{"formula": "Au2Al", "sg": "Pnma", "case": "(210) surface", "xc": "DFT (r2SCAN)", "surface energy [J/m2]": 0.80}
{"formula": "B6 Co20 Ti3", "sg": "Fm-3m", "case": "(1 0 0)-oriented surface", "xc": "DFT (r2SCAN)", "surface energy [J/m2]": 2.81}
{"formula": "Cd1 Ho1 Mg1", "sg": "P-62m", "case": "(21-30)-oriented surface", "xc": "DFT (r2SCAN)", "surface energy [J/m2]": 1.10}
{"formula": "Ag2 Ga2 S3 Se1", "sg": "C2", "case": "(0 0 1)-oriented surface", "xc": "DFT (r2SCAN)", "surface energy [J/m2]": 0.42}
{"formula": "BaPd3Bi2", "sg": "C2/m", "case": "(100) surface", "xc": "DFT (r2SCAN)", "surface energy [J/m2]": 0.62}
{"formula": "Ag1 La3 N1", "sg": "Pnma", "case": "(1 0 1)-oriented surface", "xc": "DFT (r2SCAN)", "surface energy [J/m2]": 0.80}
{"formula": "Co4Pt", "sg": "I4/m", "case": "(100) surface", "xc": "r²SCAN+rVV10", "surface energy [J/m2]": 2.66}
{"formula": "BaAl2Ti2O8", "sg": "C2/c", "case": "(010) surface", "xc": "DFT (r2SCAN)", "surface energy [J/m2]": 1.05}
{"formula": "Si1 W1", "sg": "P2₁3", "case": "(2 1 0)-oriented surface", "xc": "DFT (r2SCAN)", "surface energy [J/m2]": 2.57}
{"formula": "Ge1 Sc5 Te4", "sg": "I4/m", "case": "(0 0 1)-oriented surface", "xc": "r²SCAN+rVV10", "surface energy [J/m2]": 0.59}
{"formula": "M'-type YTaO₄", "case": "(1 1 -1)-oriented surface", "xc": "DFT (r2SCAN)", "surface energy [J/m2]": 0.97}
{"formula": "Cr2 Rh3", "sg": "Cmcm", "case": "(1 1 0)-oriented surface", "xc": "r²SCAN+rVV10", "surface energy [J/m2]": 2.88}